Calculated properties

* lithium borocarbide (LiBC) [P6₃/mmc], Mg incorporated on the Li sublattice, 1 in 18: PET-OMAD-S (machine-learned potential) substitutional energy 0.4 eV
* Hf₃N₆Nb₂Ta [P3m1], Zr incorporated on the Hf sublattice (site 1 of 3), 1 in 12: LDA (remark: doubtful) substitutional energy 0.0 eV
* diamond (carbon), substitutional B, 1 in 54: PET-OMat-S (machine-learned potential) substitutional energy 1.2 eV
* GaH₃Zr [C2/c], F incorporated on the H sublattice (next to 2 Ga, 2 H and 1 Zr), 1 in 18: PBEsol substitutional energy -2.8 eV
* titanium(IV) selenide (TiSe₂), Hf incorporated on the Ti sublattice in a sheet, 1 in 12: MACE-MPA-0 (machine-learned potential) substitutional energy -0.6 eV
* Bi2TeSe [P3m1], S substituting for Te (site 3 of 3), 1 in 9: PBE+D3(BJ) substitutional energy -0.3 eV
* ordered W₀.₅Mo₀.₅S₁.₅Te₀.₅ [P3m1], Ga incorporated on the W sublattice (next to 3 S and 3 Te), 1 in 6: optB88-vdW (remark: doubtful: it includes the strain energy of another functional's geometry) substitutional energy 2.7 eV
* P₂S₈Zn₃ [P-4n2], Al incorporated on the Zn sublattice (site 2 of 2), 1 in 6: PBEsol substitutional energy 0.8 eV
* Ruddlesden–Popper O₇Sr₃Ti₂ [I4/mmm], Ca incorporated on the Sr sublattice (12-fold site), 1 in 12: SevenNet-0 (machine-learned potential) substitutional energy 0.3 eV
* ordered Hf₀.₅Zr₀.₅GeO₄ [I-4], Bi incorporated on the Ge sublattice (site 2 of 2), 1 in 4: PBEsol (remark: doubtful: it includes the strain energy of another functional's geometry) substitutional energy 3.6 eV
* Cd5ZnSe6 [R3], In substituting for Cd (site 2 of 3), 1 in 10: AM05 substitutional energy 0.8 eV
* ScAlO3 [R32], F substituting for O (next to 2 Al and 2 Sc), 1 in 24: SevenNet-l3i5 (machine-learned potential) substitutional energy 0.8 eV